When Cd1 Mg1 Te2 [P3m1] (ε_biax = -1.5% in the (0001) plane) is calculated with WC, the average electron effective mass is 0.11 m_e.
When Rb2CsScF6 [I4/m] (+2.4% biaxial strain in the (110) plane, other dimensions held) is calculated with PBEsol, the average electron effective mass is 0.52 m_e.
When matlockite PbFCl (2 GPa) is calculated with PBE, the average electron effective mass is 0.42 m_e.
When cubic Rb2SiF6 [Fm-3m] (+1% uniaxial strain along [001], other dimensions held) is calculated with PBEsol, the average electron effective mass is 0.53 m_e.
We ran LAK on In1 N6 Sc4 Y1 [C2/m] (remark: doubtful) and found that its average electron effective mass is 0.42 m_e.
When Ca2 O6 Ti1 Zr1 [I4/m] is calculated with PBE+U (remark: doubtful), the average electron effective mass is 1.09 m_e.
We ran PBE on Al3 In1 N4 [Pm-3m] (9 GPa) and found that its average electron effective mass is 0.37 m_e.
We ran WC on scheelite-type silver perrhenate (+3.6% biaxial strain parallel to (100), zero out-of-plane strain) and found that its average electron effective mass is 1.01 m_e.